{"formula": "AlMe2(OiPr) adsorbed on bare Mo(110)", "case": "non-dissociative adsorption, θ = 0.89 nm⁻²", "xc": "vdW-DF2", "remark": "the same calculation in r2SCAN+rVV10 missed its lab check; counts from the monomer, though the vapour can be largely dimers; at best metastable, as a reacted form is lower in r2SCAN+rVV10", "E_slab+ads − E_slab − E_ads,free [eV]": -1.55}
{"formula": "W(CO)6(ads) on dehydrated amorphous SiO2, 1.4 free OH per 100 Å², strained Si exposed", "case": "non-dissociative adsorption, θ = 0.69 nm⁻²", "xc": "r2SCAN+rVV10", "remark": "this method missed its lab check; one small patch, and a learned potential made the glass; the surface is metastable, as it has a lower form", "E_slab+ads − E_slab − E_ads,free [eV]": -0.68}
{"formula": "benzene adsorbed on Si(100)-(2×1), with one H on each dimer atom", "case": "non-dissociative adsorption, θ = 0.85 nm⁻²", "xc": "rev-vdW-DF2//r2SCAN+rVV10", "remark": "not checked against measurements", "E_slab+ads − E_slab − E_ads,free [eV]": -0.27}
{"formula": "C2H2 adsorbed on the hydroxylated (0001) surface of α-Al2O3, with 15.3 bridging OH groups per nm²", "case": "non-dissociative adsorption, θ = 0.73 nm⁻²", "xc": "rev-vdW-DF2//r2SCAN+rVV10", "remark": "not checked against measurements", "E_slab+ads − E_slab − E_ads,free [eV]": -0.32}
{"formula": "TiCl4 adsorbed on hydroxylated monoclinic HfO2(001) with 7.6 × 10¹⁴ bridging OH per cm²", "case": "non-dissociative adsorption, θ = 0.95 nm⁻²", "xc": "HSE06-D3//r2SCAN+rVV10", "remark": "not checked against measurements", "E_slab+ads − E_slab − E_ads,free [eV]": -2.40}
{"formula": "O2 on Ru(0001) in the presence of preadsorbed EtCp (1.9 ligands/nm²)", "case": "slab area 1.59 × 10⁻¹⁴ cm² per cell", "xc": "r2SCAN+rVV10//rev-vdW-DF2", "remark": "the same calculation in rev-vdW-DF2 missed its lab check on clean surfaces; an adsorbed state may be short-lived", "chemisorption or physisorption energy (negative if bound) [eV]": -2.55}